Ti₃TaSi₄ (space group No. 47)
functional: PBEsol
average volume per atom: 14.5 Å3/atom